First-principles data

[rev-vdW-DF2//r2SCAN+rVV10] C2H4 on hydroxylated α-cristobalite SiO2(101) with 4.9 Q3 silanols per nm², coverage 0.61 per nm², intact (remark: the same calculation in r2SCAN+rVV10 missed its lab check): adsorption energy (negative if bound) = -0.30 eV